DFT results

CuAu-type PtNi by r²SCAN+rVV10, from the optical spectrum => Drude plasma frequency 7.35 eV
hexagonal TaSe₂ (tantalum diselenide) in P-6m2, hexagonal by r²SCAN+rVV10 => ΔR between polarizations at 633 nm 12 points
rhombohedral GaZnAsS in R3m, rhombohedral by DFT-HSE06 => phonon thermal conductivity in the direction of highest conductivity at 300 K from HSE06 Boltzmann transport calculations 20.15 W/(m K)
triclinic SnNiF₄ in P-1, triclinic by r²SCAN+U => largest atom-resolved magnetic moment 1.75 Bohr magnetons, magnetization 0.00 T, energy advantage of parallel spin alignment over the best alternative arrangement -12 meV per magnetic atom
tellurobismuthite (bismuth(III) telluride), temperature: 300 by Boltzmann equation in r²SCAN+rVV10 => lattice thermal conductivity (κ_xx + κ_yy + κ_zz)/3 at 300 K in r2SCAN 1.72 W/(m K), lowest directional κ_L at 300 K (r2SCAN, phonon BTE) 0.75 W/(m K), highest-to-lowest directional ratio of lattice thermal conductivity κ_l at 300 K obtained by solving the BTE with r2SCAN force constants 2.93, average frequency-normalised phonon linewidth at 300 K (Boltzmann transport, r2SCAN) 2.11 %, relative coherence contribution to the lattice thermal conductivity at 300 K (BTE, r2SCAN) 5.05 %; vs measured: thermal conductivity 3 W/(m K) (trigonal, polycrystal, 298 K)
Mg3Al14O24 in Cm by DFT-r2SCAN => shear modulus μ 111 GPa, elastic modulus (E) 281 GPa
cubic Mg₆GeO₈ in Fm-3m, cubic by BSE on r²SCAN => linear dichroism at the O 1s absorption edge 0.00 Mb, E_CBM − E_peak for the first O K-edge XANES peak (BSE) 1.4 eV
SrNi4Cu8 in I4/mmm by DFT-r2SCAN => ΔH_f 0.01 eV/atom
Mn3Co4Ge in I4/mmm by DFT-r2SCAN => ρ_calc 8.15 g/cm³, E_compound − E_competing phases 141 meV per atom, E_coh per atom 4.15 eV/atom, DOS at the Fermi level 0.48 per eV per atom
trigonal Ni₄B₂S₆O₂₅ in P-3, trigonal by r²SCAN+U => shear modulus μ 49 GPa, elastic modulus (E) 120 GPa
tetragonal TaCu₂GdSr₂O₈ in I4/mcm, tetragonal by r²SCAN+U => shear modulus μ 81 GPa, elastic modulus (E) 204 GPa
tetragonal Ni₈Co in I4/mmm, tetragonal by DFT-r2SCAN => bulk modulus B_0 223 GPa
orthorhombic Sn₄Ru in Ccce, orthorhombic, (111) surface by DFT-PBEsol => work function Φ 4.16 eV
Rb5AuI4 in I4/mmm by r²SCAN+rVV10 => mean atomic volume 47.2 Å3/atom
orthorhombic Al₉Co₃Nd₂ in Cmcm, orthorhombic by DFT-PBEsol => ρ_calc 5.27 g/cm³, E_compound − E_competing phases 4 meV per atom, DOS at the Fermi level 0.49 per eV per atom
tetragonal HgMgSi₂P₄ in I-4, tetragonal by DFT-HSE06 => calculated minimum direct band gap 2.21 eV, ρ_calc 4.02 g/cm³, E_compound − E_competing phases -5 meV per atom
KSrNb2O6 in P4/mmm by r²SCAN+rVV10 => ρ_calc 5.27 g/cm³, E_compound − E_competing phases -18 meV per atom, E_coh per atom 6.39 eV/atom, DOS at the Fermi level 0.18 per eV per atom
FePd2Pt5 in P4/mmm by DFT-r2SCAN => largest atom-resolved magnetic moment 3.52 Bohr magnetons, magnetization 0.56 T, magnitude of the spin polarisation of the Fermi-level density of states 14 %, energy advantage of parallel spin alignment over the best alternative arrangement 57 meV per magnetic atom
monoclinic TiCuKSe₃ in P2₁/m, monoclinic by DFT-r2SCAN => total magnetic moment per atom 0.00 μB/atom
hexagonal NiCo₅ in P-62m, hexagonal by DFT-r2SCAN => ρ_calc 9.23 g/cm³, E_compound − E_competing phases 23 meV per atom, E_coh per atom 4.71 eV/atom, DOS at the Fermi level 0.84 per eV per atom
orthorhombic AlInZnO₄ in Cmcm, orthorhombic by DFT-HSE06 => calculated band gap E_g 3.34 eV
trigonal CuLuS₂ in P3m1, trigonal by HSE06, on the structure from r²SCANh, of the electrons alone, at long wavelengths => HSE06 refractive index 2.576, optical birefringence from the HSE06 hybrid functional 0.053
tetragonal OsNb₂B₂ in P4/mnc, tetragonal, (110) surface by DFT-r2SCAN => surface energy per unit area 3.14 J/m2
VMoO5 in P4/n by Boltzmann equation in r²SCAN+U+rVV10 => coherence fraction κ_C/κ_L at 300 K (r2SCAN+U, BTE) 6.10 %, mean fractional linewidth ⟨Γ/ω⟩ at T = 300 K from the r2SCAN+U phonon Boltzmann equation 1.79 %
HfTcB2 in Pnma by PBEsol with the coupling to phonons => Sommerfeld coefficient 4.99 mJ/(mol K²)
orthorhombic Ti₂HfN₃ in Immm, orthorhombic by DFT-PBEsol => mean atomic volume 10.1 Å3/atom
tetragonal Zn₃Hf₂ in I4/mmm, tetragonal by DFT-r2SCAN => ρ(300 K) 24.7 μΩ-cm
β-aluminium titanate in Cmcm, orthorhombic by Boltzmann equation in the hybrid HSE06 => ratio of coherences' conductivity κ_C to total lattice thermal conductivity at 300 K (Boltzmann equation, HSE06) 7.72 %, HSE06-BTE phonon thermal conductivity at 300 K, minimised over all directions 10.35 W/(m K), mean fractional phonon linewidth ⟨Γ/ω⟩ at T = 300 K from HSE06 2.8 %, Tr(κ_ph)/3 at 300 K at the HSE06 level 11.43 W/(m K); vs measured: thermal conductivity 2 W/(m K) (tialite, ceramic, sintered at 1500 C, density only 2.9-3.0 g/cm3)
rhombohedral LiAsO₃ (lithium metaarsenate) in R3c, rhombohedral, spin-unpolarized by HSE06+D3 => calculated minimum direct band gap 3.94 eV, ρ_calc 5.26 g/cm³; vs measured: LiAsO3 (C2/c): density 3.66 g/cm³ (single crystal, pycnometry)
tetragonal AuCo₂Tm₅ in I4/mcm, tetragonal, (112) surface by DFT-r2SCAN => surface energy per unit area 1.20 J/m2
tetragonal Sc₃Th₅ in P4/mmm, tetragonal by the Boltzmann equation for a metal (r²SCAN, scaled by Ziman's formula, with PBEsol's spin-orbit correction) => phonon contribution to the electrical resistivity at 77 K (Ziman formula) 17.29 μΩ-cm
cubic GaAuV₆ in Pm-3, cubic by DFT-r2SCAN => total magnetic moment per atom 0.00 μB/atom